Ti3SiC2 MAX phase by vdW-DF2 → c33 304 GPa, c44 122 GPa, c66 118 GPa
inverse spinel Fe2NiO4 (Imma, #74) by r²SCAN+D3 (remark: D3 may have made this false; in the model cell's axes, which needn't be the real crystal's) → c11 319 GPa, c12 138 GPa, c13 155 GPa, c33 278 GPa, c44 79.2 GPa, c66 60.4 GPa